DFT (r2SCAN) gives Mo<sub>2</sub>Ta<sub>6</sub>Ti [C2/m] a reflectance (450 nm) of 51 %, a reflectance (550 nm) of 50 %, a reflectance (633 nm) of 54 % and a reflectance (650 nm) of 56 %.
DFT (r2SCAN) predicts that PtRu [P4/nmm] has a reflectance (450 nm) of 74 %, a reflectance (550 nm) of 78 %, a reflectance (633 nm) of 81 % and a reflectance (650 nm) of 81 %.
DFT (r2SCAN) gives Mg3Ni2Si [Fd-3m] a reflectance (450 nm) of 58 %, a reflectance (550 nm) of 61 %, a reflectance (633 nm) of 66 % and a reflectance (650 nm) of 65 %.
DFT (r2SCAN) gives BaMg<sub>2</sub>Zn<sub>6</sub> [Immm] a reflectance (450 nm) of 69 %, a reflectance (550 nm) of 65 %, a reflectance (633 nm) of 64 % and a reflectance (650 nm) of 64 %.
DFT (r2SCAN) gives Al<sub>3</sub>Ca<sub>2</sub>Ge [R-3m] a reflectance (450 nm) of 54 %, a reflectance (550 nm) of 59 %, a reflectance (633 nm) of 63 % and a reflectance (650 nm) of 65 %.
DFT (r2SCAN) predicts that Sc3AgGa2 [P-3m1] has a reflectance (450 nm) of 50 %, a reflectance (550 nm) of 49 %, a reflectance (633 nm) of 51 % and a reflectance (650 nm) of 52 %.
DFT (r2SCAN) gives InRu<sub>5</sub>Si<sub>2</sub>Zr<sub>2</sub> [P4/mbm] a reflectance (450 nm) of 52 %, a reflectance (550 nm) of 51 %, a reflectance (633 nm) of 52 % and a reflectance (650 nm) of 52 %.
DFT (r2SCAN) predicts that Au<sub>2</sub>BaPd<sub>3</sub> [P6/mmm] has a reflectance (450 nm) of 55 %, a reflectance (550 nm) of 50 %, a reflectance (633 nm) of 53 % and a reflectance (650 nm) of 53 %.
DFT (r2SCAN) gives Al<sub>2</sub>GaLaZn [I-4m2] a reflectance (450 nm) of 64 %, a reflectance (550 nm) of 61 %, a reflectance (633 nm) of 60 % and a reflectance (650 nm) of 59 %.
DFT (r2SCAN) predicts that YZn<sub>10</sub>Zr [Pmmm] has a reflectance (450 nm) of 53 %, a reflectance (550 nm) of 51 %, a reflectance (633 nm) of 51 % and a reflectance (650 nm) of 51 %.
DFT (r2SCAN) predicts that AuIn<sub>2</sub>Yb [Cmcm] has a reflectance (450 nm) of 61 %, a reflectance (550 nm) of 58 %, a reflectance (633 nm) of 58 % and a reflectance (650 nm) of 58 %.
DFT (r2SCAN) gives AlAuNbZn [Pmmm] a reflectance (450 nm) of 43 %, a reflectance (550 nm) of 43 %, a reflectance (633 nm) of 42 % and a reflectance (650 nm) of 43 %.
DFT (r2SCAN) predicts that Ag<sub>2</sub>Au<sub>6</sub>Cu [C2/m] has a reflectance (450 nm) of 47 %, a reflectance (550 nm) of 65 %, a reflectance (633 nm) of 85 % and a reflectance (650 nm) of 88 %.
DFT (r2SCAN) gives Ni<sub>8</sub>Zn [I4/mmm] a reflectance (450 nm) of 63 %, a reflectance (550 nm) of 67 %, a reflectance (633 nm) of 67 % and a reflectance (650 nm) of 67 %.
DFT (r2SCAN) predicts that Al<sub>2</sub>CoMn [I4/mmm] has a reflectance (450 nm) of 52 %, a reflectance (550 nm) of 52 %, a reflectance (633 nm) of 56 % and a reflectance (650 nm) of 56 %.
DFT (r2SCAN) predicts that AgZr4S8 [R-3m] has a reflectance (450 nm) of 34 %, a reflectance (550 nm) of 34 %, a reflectance (633 nm) of 30 % and a reflectance (650 nm) of 28 %.